Computed values

| Formula | Space group | System | Method | Remark | Result |
|---|---|---|---|---|---|
| amorphous InGaZnO4 (cooled at 270 K/ps) | - | Zn atom (neighbours O at 1.88, 1.90 and 1.95 Å; nearest metal Zn at 3.07 Å; 2.02 Å from the defect) at an O vacancy (charge +1; the missing O was bonded to 1 Ga and 2 Zn; nearest metals Ga at 1.6 Å, Zn at 2.0 Å, Zn at 2.4 Å, Ga at 2.7 Å and Ga at 2.7 Å) | HSE06 on r2SCAN geometries | not checked against measurements; a learned potential made the glass; the isotropic part lacks core polarization; this form is never the stable one in HSE06 | isotropic ⁶⁷Zn hyperfine coupling 12.2 MHz; principal ⁶⁷Zn hyperfine value (smallest in size) 7.7 MHz; principal ⁶⁷Zn hyperfine value (middle in size) 9.2 MHz; principal ⁶⁷Zn hyperfine value (largest in size) 19.7 MHz |
| interstitial H atom beneath the Pd(100) surface | - | H in its lowest-energy position at depths up to 2.15 Å, 1.6 atoms nm⁻² | rev-vdW-DF2 | - | height of H above the clean surface's top atoms -0.75 Å; distance from H to the nearest Pd 1.75 Å; Bader charge of H -0.04 e |
| the aqueous equilibrium [Cd(H2O)7]²⁺ + NO3⁻ ⇌ [Cd(NO3)(H2O)5]⁺ + 2 H2O | - | ligand, in any protonation state: nitrate | DLPNO-CCSD(T)/CBS//B3LYP-D4 plus ωB97M-V/SMD solvation with no outer waters | the same calculation in ωB97M-V/SMD missed its lab check; the method's mean absolute error on like measurements is 9.5 log units | log10 of the binding constant at 25 °C 5.1 |
| the aqueous cleavage of the Ge-Si bond of GeH(GeH3)2-SiH3 (a cluster model of SiGe) by water | - | 3 further explicit waters, in pure water, direct path with no adduct | r2SCAN-D4/SMD//B3LYP-D4 | this method missed its lab check; the change with temperature is unreliable; ωB97M-V's barriers for Ge and SiGe are far above those from measured etch rates | log10 of the Eyring rate per bond in s⁻¹ (80 °C, in pure water) -18.7; log10 of the Eyring rate per bond in s⁻¹ (160 °C, in pure water) -14.1 |
| BuSH adsorbed on hydroxylated monoclinic HfO2(-111), with 2.3 terminal OH and 2.3 bridging OH per nm² | - | coverage 0.76 per nm², intact | r2SCAN+rVV10 | - | deformation energy of the surface 0.18 eV; deformation energy of the adsorbate 0.09 eV; interaction energy of the deformed adsorbate and surface -1.53 eV; nonlocal dispersion term of the adsorption energy -0.49 eV |
| S-substituted wurtzite ZnO(10-10) (6.0 O per nm² replaced, starting from the bare surface) | - | reaction O(surface) + 1/2 S2(g) → S(surface) + 1/2 O2(g), 1.34 nm² supercell | r2SCAN+rVV10 | not checked against measurements | mean reaction energy (from zero up to this coverage) 0.71 eV |
| pair of neutral Kr and Os atoms in vacuum | - | lowest state found, referenced to the free atoms | scalar-relativistic LDA | not checked against measurements | interaction energy (0.35 Å apart) 9290.9 eV; interaction energy (0.4 Å apart) 6377.2 eV; interaction energy (0.45 Å apart) 4497.1 eV; interaction energy (0.5 Å apart) 3202.4 eV; interaction energy (0.6 Å apart) 1678.8 eV; interaction energy (0.7 Å apart) 951.1 eV |
| otherwise H-covered Si(001)-2×1 with rebonded SB steps | - | reaction GeH3SiH3(g) → GeH2SiH3* + H* (dissociative adsorption) at two neighbouring rebonded atoms at a step's foot (bare Si and bare Si), 4.73 nm² cell | r2SCAN+rVV10 | - | length of the new Ge-Si bond in the product 2.38 Å; length of the new H-Si bond in the product 1.49 Å |
| gaseous OsCl | - | name: osmium monochloride | ωB97X-D3(BJ) | - | Hirshfeld charge on the Os atom 0.12 e; Hirshfeld charge on the Cl atom -0.12 e; Hirshfeld spin population on the Os atom 2.79; Hirshfeld spin population on the Cl atom 0.21 |
| β-Si3N4 | P63/m | Pt on Si's site, charge -3, spin 1/2, about C1 symmetry, nucleus: Si with 4 N at 1.70 to 1.76 Å, 2.84 Å from the atom with the most spin | r2SCAN on HSE06 geometries | the isotropic part lacks core polarization | isotropic ²⁹Si hyperfine coupling a 5.27 MHz; axial ²⁹Si hyperfine coupling b (A∥ = a + 2b) -0.44 MHz |
| gas-phase ion-pair formation e⁻ + (SiMe2OMe)2O → CH3OSi(CH3)2OSi(CH3)2OCH2⁺ (rearranged) + H⁻ + e⁻ | - | parent molecule: 1,3-dimethoxytetramethyldisiloxane | r2SCAN-D4//ωB97X-D3(BJ) | not checked against measurements | thermochemical threshold energy at 0 K 9.04 eV |
| NbBr5(ads) → NbBr4(ads) + Br(ads) on Si-terminated NbSi2(10-12) | - | - | harmonic transition-state theory on optB88-vdW//rev-vdW-DF2 | the same calculation in rev-vdW-DF2 missed its lab check on barriers; it probably has a faster way to split | log10 of the forward rate constant in s⁻¹ (200 °C) 11.3; log10 of the forward rate constant in s⁻¹ (300 °C) 11.6; log10 of the forward rate constant in s⁻¹ (400 °C) 11.8; log10 of the backward rate constant in s⁻¹ (300 °C, per site at unit coverages) 3.0; log10 of the reaction probability per collision from the gas (300 °C) 0.0 |
| amorphous In2O3 | - | O atom (bonded to 4 In; 3.04 Å from the defect) at an O vacancy (charge 0; the missing O was bonded to 3 In; nearest metals In at 1.7 Å, In at 2.1 Å, In at 2.3 Å, In at 3.3 Å and In at 4.0 Å) | LAK on r2SCAN geometries | such values missed their lab check; a learned potential made the glass; the structure isn't a minimum in HSE06; it may ionize in a larger cell | quadrupole coupling C_Q of ¹⁷O -1.34 MHz |
| macedonite (lead titanate) | - | Ru on the Ti site | DD-RSH-CAM | - | distance from the Ru atom to its nearest neighbour, O (charge -2) 2.08 Å; displacement of the Ru atom from the lattice site (charge -2) 0.35 Å; distance from the Ru atom to its nearest neighbour, O (charge -4) 1.94 Å; displacement of the Ru atom from the lattice site (charge -4) 0.96 Å |
| TiAl (titanium aluminide) | P4/mmm, #123 | F bound to the Ti vacancy | RPBE on rescaled r2SCAN geometries | not checked against measurements; run without spin, though r2SCAN would give the crystal moments | log10 of the vacancies per host atom needed to trap half of the F (100 °C) -15.8; log10 of the vacancies per host atom needed to trap half of the F (400 °C) -9.3; log10 of the vacancies per host atom needed to trap half of the F (800 °C) -6.2 |
| step in which adsorbed RuF5 and adsorbed H react to give adsorbed RuF4 and adsorbed HF on Ru(0001) | - | - | RPBE//rev-vdW-DF2 | this method puts whole depositions too far uphill | reaction energy (each species adsorbed separately) 0.33 eV |
| Al on Si's site in a stack of amorphous SiO2 between TaN(001) electrodes with 4.0 more O per nm² | - | z = 2.4 Å from the electrode's outer plane, interface 1, 4 O coordination, 8.0×10¹³ cm⁻² | PBEsol | one site in one model; the defect moves or rebonds away from this site; includes another atom's leaving its site; only its sign was checked against measurements | shift of the electron barrier (positive if the effective work function rises) 0.36 eV |
| amorphous SiO2 film surface with an areal OH density of 4.1/nm² | - | reaction [CHO2]* + Ru(tmm)(CO)3 → [CHO2]Ru(tmm)(CO)2* + CO (Ru(tmm)(CO)3 = tricarbonyl(trimethylenemethane)ruthenium) at a full inhibitor layer of HCOOH (bound by HCOOH + OH* → CHO2* + H2O; 4.1 per nm²), surface cell area 1.45 nm² | ωB97M-V//r2SCAN+rVV10 | not checked against measurements; one patch of a glass that a learned potential made; the slab has a lower form | reaction energy (from the separated reactants to the adsorbed products) 0.72 eV |
| an O vacancy near the interface of amorphous SiO2 on amorphous InGaZnO4 (model 2) | - | 2.1 Å into the amorphous InGaZnO4 from interface 2, at a site bonded to 1 Ga + 2 In + 1 Zn | HISS | one site in one model; a metastable level in HSE06; the glass itself may hold the carrier; a charge may be bound only by the small cell; the same calculation in HSE06 missed its lab check | transition level above valence band of amorphous InGaZnO4 (+1/0) 3.11 eV |
| Si–H bond cleavage in the silicon cluster model Si(SiH3)3-H by OH⁻ in aqueous solution | - | 3 additional explicit water molecules, 1 M etchant, associative mechanism | LC-ωPBE-D3(BJ)/SMD//B3LYP-D4 | this method missed its lab check; the change with temperature is unreliable | log10 of the Eyring rate per bond in s⁻¹ (80 °C, 1 mol/L of etchant) -0.3 |
| Ge (germanium) | - | interstitial Ni atom, minimum-energy configuration at every charge state | r2SCAN | - | relaxation volume (charge 0) 7.6 Å³; slope of the formation energy with tensile biaxial strain in the (001) plane (charge 0) -44 meV/%; slope of the formation energy with tensile strain under uniaxial stress along [110] (charge 0, minimum over orientations) -32 meV/%; slope of the formation energy with tensile strain under uniaxial stress along [110] (charge 0, maximum over orientations) -12 meV/% |
| gaseous WO2 | - | - | PBE0-D3(BJ) | - | dipole moment 3.60 D; HOMO energy -6.95 eV; computed HOMO-LUMO gap 3.68 eV; zero-point energy 14.7 kJ/mol; standard entropy at 298 K 273 J/(mol K); harmonic wavenumber of the strongest infrared band 1029 cm-1 |
| clean (110) surface of tungsten in comparison with amorphous SiO2 bearing 4.1 OH per square nanometer | - | initial uptake of bis(cyclopentadienyl)dimethylhafnium after the inhibitor (dimethylamino)trimethylsilane (100 Pa; a layer with a one-molecule gap in each cell wherever it stays), precursor pressure of 10 Pa | transition-state theory on optB88-vdW//r2SCAN+rVV10 (no better than guessing on published processes) | r2SCAN+rVV10 missed its lab check on sticking probabilities; first steps on ideal surfaces, not a film's selectivity; one patch of a glass that a learned potential made; the limits are for a further step that takes 1 s or no time; the slab has a lower form; this approach missed its lab check on selectivity; uptake on SiO2 is rough; uptake on W(110) may be too high | lower limit of log10 of the uptake rate on W(110) over that on SiO2 (250 °C) 4.2; upper limit of log10 of the uptake rate on W(110) over that on SiO2 (250 °C) 7.3 |
| PF3* → PF2* + F* on Ni/Si-terminated NiSi(111) | - | - | rev-vdW-DF2 | not checked against measurements | reaction energy (each species adsorbed separately) -1.10 eV |
| clean Cu(111) | - | C atom (in CH3O; bonded to 3 H and O) of reacted Ge(OMe)4 (split into C3H9GeO3 (on Cu) and CH3O (on Cu)), surface coverage 1.14 nm⁻² | PBEsol ΔSCF on r2SCAN+rVV10 geometries | not checked against measurements; other products may be lower | core-level C 1s binding-energy shift (relative to C bonded to 3 H and O in gaseous Ge(OMe)4, after adding the adsorbate-free surface's work function) -1.47 eV |
| the reaction Al(CH3CH(CH2)CH3)2(CH3O)* → Al(CH3CH(CH2)CH3)(CH3O)* + CH3CH(CH2)CH3* on Al-terminated Al3Ta(110) | - | - | harmonic transition-state theory on rev-vdW-DF2 | this method missed its lab check on barriers; a bond is so stretched that an adsorbate may be little more than its pieces; the path may not begin at the reactant's pose | log10 of the forward rate constant in s⁻¹ (200 °C) 10.2; log10 of the forward rate constant in s⁻¹ (300 °C) 10.4; log10 of the forward rate constant in s⁻¹ (400 °C) 10.6 |
| Zr vacancy on Si-terminated C49 ZrSi2(021) | - | bulk-truncated surface | RPBE | the same calculation in r2SCAN missed its lab check on pure metals' adatoms; its lowest form is Si vacancy plus Si on Zr's site; a lower path may exist; a lower form of the defect may exist; another, rearranged cut of this plane is lower; this ideal face wouldn't be stable in equilibrium | migration barrier (across [100]) 4.10 eV; activation energy of diffusion, formation plus migration (across [100], stoichiometric crystal at 300 °C) 4.74 eV; migration barrier counted from the lowest metastable state on its path (across [100]) 3.65 eV; saddle-point energy relative to the unreconstructed defect (across [100]) 3.65 eV |
| W_Ga with added H near the a-Al2O3/a-InGa3Zn2O8 interface | - | at a depth of 0.6 Å in amorphous InGa3Zn2O8 from interface 1 | HISS | one site in one model; shallow levels aren't counted; the passivant doesn't stay bonded at the defect; includes a wider rearrangement of the stack | stable charge across the gap of amorphous InGa3Zn2O8 4 e |
| the gas-phase dissociative ionization e⁻ + BMe2(NCO) → BMe2 + NCO⁺ + 2 e⁻ | - | - | ωB97M-V//ωB97X-D3(BJ) | not checked against measurements | thermochemical threshold energy at 0 K 17.56 eV |
| wurtzite GaN | P63mc | Ta on Ga's site, in its lowest form at each charge | HSEsol | not checked against measurements | relaxation volume (charge +2, Fermi level at the valence band top) 6.5 Å³; relaxation volume (charge +2, Fermi level at the conduction band bottom) 18.3 Å³; slope of the formation energy with tensile biaxial strain in the (001) plane (charge +2, Fermi level at the valence band top) -220 meV/%; slope of the formation energy with tensile strain under uniaxial stress along [100] (charge +2, Fermi level at the valence band top) -74 meV/% |
| Si0.5Ge0.5(100) 2×1 with a single H bonded to each dimer atom | - | etch step (*Ge)(*GeH)(*Si)SiF + HF(g) + H2O(g) → (*Ge)(*Si)SiF2 + *GeH2 + H2O(g) (HF breaking the Si-Ge dimer bond, with H2O as the proton's relay), 1.22 nm² cell, Si site starting with bonds of 1.61 Å to F, 2.36 Å to another Si, and 2.39 and 2.45 Å to Ge | RPBE//r2SCAN+rVV10 | r2SCAN+rVV10 missed its lab check on barriers; a higher saddle may lie on the way; a lower path may exist; one random arrangement of the alloy; the saddle covers only a later part of the step | activation barrier (from the adsorbed state) 1.14 eV; transition-state energy (relative to the separated reactants) 0.90 eV |
| indium zinc oxide (amorphous, 1 In per 5 Zn) | - | Zn atom (bonded to 5 O; 2.89 Å from the defect) at interstitial H (charge -1; as a hydroxyl; nearest metals Zn at 2.3 Å, Zn at 2.3 Å, Zn at 2.6 Å, Zn at 2.7 Å and Zn at 2.9 Å) | LAK on r2SCAN geometries | such values missed their lab check; a learned potential made the glass; it may ionize in a larger cell; metals trap two of the electrons, and in HSE06 such forms are almost never as stable as charge +1 | quadrupole coupling C_Q of ⁶⁷Zn -20.1 MHz |